First-principles data

PET-OMAD-S (machine-learned potential) gives the (11-20) surface of MoRu [P-6m2] (5.5 Å film) a γ$_{surf}$ of 2.90 J m⁻².

Tersoff (force field) predicts that the silicon carbide(11$\bar{2}$0) surface [R3m, No. 160] (film 7.7 angstroms in thickness) has a γ$_{surf}$ of 2.32 J m⁻². Measurements on SiC (phase not stated) find a mean surface energy of 2.8 J/m² (ceramic).

PBEsol predicts that the (100) surface of GeSc2Te4 [I-4m2] (8.9 Å film) (remark: doubtful: it includes the strain energy of another functional's geometry) has a γ$_{surf}$ of 0.36 J m⁻².

LDA predicts that the rocksalt silver chloride(001) surface (film 5.4 angstroms in thickness) (remark: doubtful: it includes the strain energy of another functional's geometry) has a γ$_{surf}$ of 0.32 J m⁻².

PBEsol gives the InGaNAs(11$\bar{2}$0) surface [P3m1, No. 156] (film 3.8 angstroms in thickness) a γ$_{surf}$ of 0.50 J m⁻².

optB88-vdW gives the (100) surface of Cd4ZnS2Se3 [Imm2] (6.2 Å film) (remark: doubtful: it includes the strain energy of another functional's geometry) a γ$_{surf}$ of 0.51 J m⁻².

PBEsol gives the intermetallic Hf$_4$PdCd(100) surface [C2/m, No. 12] (film 11.8 angstroms in thickness) (remark: doubtful: it includes the strain energy of another functional's geometry) a γ$_{surf}$ of 3.02 J m⁻².

PBEsol gives the intermetallic Al$_2$Cu(001) surface [P2/m, No. 10] (film 6.5 angstroms in thickness) a γ$_{surf}$ of 1.08 J m⁻².

PBE gives the ordered Ga$_{0.4}$Al$_{0.6}$P$_{0.8}$As$_{0.2}$(11$\bar{2}$0) surface [R3m, No. 160] (film 3.9 angstroms in thickness) a γ$_{surf}$ of 0.61 J m⁻².

PET-OMAD-S (machine-learned potential) predicts that the Ga$_2$NP(11$\bar{2}$0) surface [P3m1, No. 156] (film 3.6 angstroms in thickness) has a γ$_{surf}$ of 0.41 J m⁻².

PBE gives a (010) slab of TiPtSi$_2$ (titanium platinum silicide) [Pmc2$_1$, No. 26] (film 9.4 angstroms in thickness) a γ$_{surf}$ of 1.26 J m⁻².

PBEsol predicts that the (11-20) surface of TiTaCN [R3m] (4.6 Å film) has a γ$_{surf}$ of 3.40 J m⁻².

BLYP predicts that the (001) surface of MoO2 [Fd-3m] (8.1 Å film) has a γ$_{surf}$ of -0.19 J m⁻².

WC predicts that a (010) slab of Sr$_3$As$_4$ (strontium arsenide) [Fdd2, No. 43] (film 13.3 angstroms in thickness) (remark: doubtful: it includes the strain energy of another functional's geometry) has a γ$_{surf}$ of 0.54 J m⁻².

MACE-MPA-0 (machine-learned potential) gives a (11$\bar{2}$0) slab of HgInAlO$_4$ (mercury indium aluminum oxide) [R3m, No. 160] (film 5.0 angstroms in thickness) a γ$_{surf}$ of 0.49 J m⁻².

r2SCAN gives a (010)-oriented Pt3TeSSe4 surface [Cm] (5.7 Å film) (remark: doubtful: it includes the strain energy of another functional's geometry) a γ$_{surf}$ of 0.92 J m⁻².

RPBE predicts that the zirconium disilicide(001) surface [Fddd, No. 70] (film 11.2 angstroms in thickness) (remark: doubtful: it includes the strain energy of another functional's geometry) has a γ$_{surf}$ of 1.50 J m⁻².

revPBE predicts that the B1 scandium nitride(001) surface (film 4.5 angstroms in thickness) (remark: doubtful: it includes the strain energy of another functional's geometry) has a γ$_{surf}$ of 1.02 J m⁻².

WC gives the B1 hafnium carbide(110) surface (film 8.2 angstroms in thickness) (remark: doubtful: it includes the strain energy of another functional's geometry) a γ$_{surf}$ of 3.85 J m⁻². Experimentally, HfC (phase not stated) has a mean surface energy of 2.13 J/m² (1723 K, multiphase equilibrium).

LDA predicts that the HfZr$_2$CN$_2$(10$\bar{1}$0) surface [P$\bar{3}$m1, No. 164] (film 11.2 angstroms in thickness) (remark: doubtful: it includes the strain energy of another functional's geometry) has a γ$_{surf}$ of 3.15 J m⁻².

PBE gives the rocksalt lanthanum monotelluride(001) surface [Fm$\bar{3}$m, No. 225] (film 6.4 angstroms in thickness) (remark: doubtful: it includes the strain energy of another functional's geometry) a γ$_{surf}$ of 0.29 J m⁻².

r2SCAN gives the (100) surface of In3PAsSb [Imm2] (4.4 Å film) a γ$_{surf}$ of 0.45 J m⁻².

PBEsol predicts that the (001) surface of TiW4 [C2/m] (8.2 Å film) has a γ$_{surf}$ of 4.04 J m⁻².

rev-vdW-DF2 predicts that the ordered Ga$_{0.2}$Al$_{0.8}$Sb(100) surface [Imm2, No. 44] (film 8.7 angstroms in thickness) (remark: doubtful: it includes the strain energy of another functional's geometry) has a γ$_{surf}$ of 0.65 J m⁻².

PBEsol+D3(BJ) gives the ordered Mg$_{0.2}$Zn$_{0.8}$S(11$\bar{2}$0) surface [R3m, No. 160] (film 7.6 angstroms in thickness) (remark: doubtful: it includes the strain energy of another functional's geometry) a γ$_{surf}$ of 0.87 J m⁻².

PBE predicts that the Ga$_3$AsSb$_2$(11$\bar{2}$0) surface [P3m1, No. 156] (film 4.3 angstroms in thickness) has a γ$_{surf}$ of 0.35 J m⁻².

PBEsol predicts that the LaSbTe(100) surface [P4/nmm, No. 129] (film 10.9 angstroms in thickness) has a γ$_{surf}$ of 0.93 J m⁻².

PBEsol predicts that the intermetallic AgCuAl$_2$(11$\bar{2}$0) surface [P$\bar{6}$m2, No. 187] (film 5.7 angstroms in thickness) has a γ$_{surf}$ of 1.11 J m⁻².

rigid-ion Morse (force field) predicts that a (001) slab of bunsenite (nickel(II) oxide) (film 12.6 angstroms in thickness) (remark: not the ground state) has a γ$_{surf}$ of 1.11 J m⁻².

PBEsol+U gives a (11$\bar{2}$0) slab of Tl$_2$TiF$_6$ (thallium titanium fluoride) [P$\bar{3}$m1, No. 164] (film 5.9 angstroms in thickness) a γ$_{surf}$ of 0.25 J m⁻².

MACE-MPA-0 (machine-learned potential) predicts that the chromium diantimonide(001) surface [Pnnm, No. 58] (film 6.3 angstroms in thickness) (remark: not the ground state) has a γ$_{surf}$ of 0.68 J m⁻².

AM05 predicts that the tungsten mononitride(10$\bar{1}$0) surface [P6$_3$mc, No. 186] (film 10.0 angstroms in thickness) (remark: doubtful: it includes the strain energy of another functional's geometry) has a γ$_{surf}$ of 1.44 J m⁻².